First-principles data

4H-SiC, Ti_Si–V_Si pair, 4H polytype, charge -3, spin 1/2, on the hexagonal site of Si and the quasi-cubic site of Si, about C1 symmetry, nucleus: C with 4 Si at 1.88 to 1.91 Å, 2.92 Å from the atom with the most spin; hybrid DFT (HSE06); smallest-magnitude principal value of the ¹³C hyperfine tensor 14.4 MHz; intermediate-magnitude principal value of the ¹³C hyperfine tensor 14.7 MHz; principal ¹³C hyperfine coupling constant of largest magnitude 25.4 MHz; part of the ¹³C hyperfine constant a_iso due to core-electron spin polarization -3.44 MHz